Simulation summary

| crystal | space group | system | method | calculated Eg (direct) [eV] | expt. |
|---|---|---|---|---|---|
| MgCaF4 | Cmmm, orthorhombic | - | HSE06@PBE | 8.874 | - |
| SnS2 | I-42d | (110) surface, 11.7 Å film | DFT (r2SCAN) | 1.945 | bulk SnS2 (CdI2 type (C6), P-3m1): smallest direct gap 2.88 eV (direct transition, optical absorption) |